Computed values

formula  space group  system  theory  remark  result
RhPd5  #123  -  HSE06  doubtful: it includes the strain energy of another functional's geometry  ΔEf 0.03 eV atom⁻¹
NbFePd14  #123  neutral Fe-on-Pd antisite (site 4 of 5), 32-atom cell  HSE06  -  N(E) within ~0.4 eV of EF 0.491 states/eV per atom; spin polarization around the Fermi energy -15.33 %; total spin moment ms of the cell 12.54 μ_B; maximum local spin moment 3.844 μ_B
L12 TiPd3  #221  -  PBEsol  -  N(E) within ~0.4 eV of EF 0.865 states/eV per atom
Nb2W  -  (001) film, about 10 Å thick, with Si for the outermost Nb  PBEsol  -  avg. NN distance rNN 2.610 Å; vertical distance between the top and bottom atoms 7.114 Å; nearest-neighbour separation between a substitutional atom and the host film 2.546 Å
HfZr4C4(001) surface  #87  9.3 Å film  r2SCAN  doubtful  N(E) within ~0.2 eV of EF 0.327 states/eV per atom
HfTi3Mo4C8  #2  Si incorporated on the C sublattice (site 2 of 3), 1 in 24  r2SCAN  -  substitution energy 2.96 eV
Sr4Zn  Pm-3m  Ga substituting for Zn, 1 in 8  PBEsol  -  substitution energy -0.41 eV
Co5NiCu2  #25  neutral missing Ni atom, 32-atom cell, from the pure elements  r2SCAN+rVV10  doubtful: it includes the strain energy of another functional's geometry  defect formation enthalpy ΔHf 1.78 eV